Simulation summary

## LaCu4In (F-43m, no. 216)
r2SCAN meta-GGA results
formation energy per atom: -0.22 eV per atom

## NaY2AgSe4 (P2/m), at 1 GPa
r2SCAN meta-GGA results
lowest q = 0 optical phonon frequency ν_opt (minus sign if imaginary): 32.20 cm-1
relative permittivity ε_r (electronic contribution, averaged over directions): 6.569
static refractive index n(0) averaged over directions: 2.563

## Nb4SiC2Sb (P-6m2, no. 187)
SevenNet-l3i5 (machine-learned potential) results
second-order elastic constant C44: 67.76 GPa
Poisson's ratio (Hill): 0.337
aggregate compressional wave velocity V_P: 5.777 km/s
transverse sound velocity v_t of the polycrystalline aggregate: 2.863 km/s
Debye temperature Θ_D from the average sound velocity: 386.1 K

## CsSrCO3F (P-6m2, no. 187)
r2SCAN meta-GGA results
lattice constant a: 5.364 Å
cell length c: 4.944 Å
density: 4.038 g cm⁻³
mean nearest-neighbor separation: 1.880 Å
shortest C–X distance (X in the first shell): 1.288 Å
first-shell C bond distance (max.): 1.288 Å

## CdScS2 (R-3m, no. 166), on the lattice of MgScS2
HSE06 hybrid DFT results
lowest q = 0 optical phonon frequency ν_opt (minus sign if imaginary): 127.2 cm-1

## O1-NiO2 (P-3m1)
vdW-DF2 results
remark: doubtful: it relaxed to a cell whose proportions differ from the given one's by over 8%
computed electronic band gap: 0.74 eV

## InAgZn (P-6m2, no. 187)
HSE06 hybrid DFT results
electronic density of states near the Fermi level (within about 0.2 eV): 0.237 states/eV per atom
Fermi-surface average of v_F: 12.51 10⁵ m/s
second-order elastic constant C11: 99.71 GPa
second-order elastic constant C12: 60.37 GPa
second-order elastic constant C13: 38.03 GPa
second-order elastic constant C33: 68.11 GPa

## Hf2PtS4Se2 (C2/m, no. 12)
DFT (PBEsol) results
remark: doubtful
CBM effective mass: 0.37 m_e